First-principles data

We ran WC on HfRu2Sb (hafnium ruthenium antimonide) (P4/mmm, tetragonal) (remark: doubtful: it includes the strain energy of another functional's geometry) and found that its enthalpy of formation is -0.44 eV atom⁻¹.
When Mg4Si3GeN8 (P1, triclinic) is calculated with DFT-PBEsol (remark: without LO-TO splitting), the highest phonon wavenumber at q = 0 (without LO–TO splitting) is 917 cm⁻¹.
When intermetallic LiYAuGa (F-43m, cubic) is calculated with DFT-PBEsol, the Poisson's ratio (Voigt–Reuss–Hill average) is 0.425, the longitudinal wave velocity of the polycrystalline aggregate is 3.286 km/s, the transverse acoustic velocity vT in polycrystalline form is 1.189 km/s and the Debye characteristic temperature from elastic data is 150.7 K.
We ran DFT-HSE06 on intermetallic Ni7Zn (Fm-3m, cubic) and found that its lowest zone-centre optic mode frequency (negative when imaginary) is 125.8 cm⁻¹.
When CaH4Se2Br2 (C2/m) is calculated with vdW-DF-cx, the me* is 0.72 mₑ.
When GaAlAsSb (Pmm2, orthorhombic) (under an applied pressure of 1.5 GPa) is calculated with DFT-r2SCAN (remark: doubtful: the pseudopotential, basis or grid may have caused an error), the lowest zone-centre optic mode frequency (negative when imaginary) is 77.25 cm⁻¹.
We ran r2SCAN+D3(BJ) on Cs3KH4 (cesium potassium hydride) (Cmmm, orthorhombic) (remark: doubtful) and found that its orientationally averaged effective hole mass (harmonic average) is 0.744 mₑ.
We ran r2SCAN+D3(BJ) on As3PSe6 (Pm, monoclinic) (same cell size and shape as As3PTe6) and found that its average nearest-neighbor distance is 2.413 angstrom and its average first-shell bond length around the Se site is 2.792 angstrom.
When ZrTaSeTe3 (P3m1, trigonal) (+1% isotropic strain within the (0001) plane) is calculated with rVV10, the DOS within ~0.2 eV of EF is 0.545 states/eV per atom, the strain energy is 1.770 meV atom⁻¹ and the mean in-plane stress σ∥ (positive = tensile) is 0.968 GPa.
We ran DFT-HSE06 on Cd4STe3 (Amm2, orthorhombic) and found that its unit cell dimension a is 4.524 angstrom, its b lattice parameter is 9.058 angstrom, its lattice parameter c is 12.77 angstrom, its density is 5.489 g/cm3 and its average nearest-neighbor distance is 2.699 angstrom.
When Sr2K2NiO2Se2 (I4/mmm, tetragonal) is calculated with DFT-PBEsol, the DOS within ~0.2 eV of EF is 0.515 states/eV per atom, the spin polarization near EF is -78.96 %, the G_VRH is 20.41 GPa, the Young's modulus (Voigt–Reuss–Hill average) is 54.48 GPa, the C11 is 72.16 GPa and the C12 is 59.95 GPa.
Experiment gives unstrained In (tetragonal, In type, I4/mmm) a resistivity of 8 μΩ cm. We ran DFT-r2SCAN on face-centered tetragonal In (uniaxial strain ε = +2% along [001]) and found that its intrinsic resistivity at 300 K is 9.8 μΩ cm.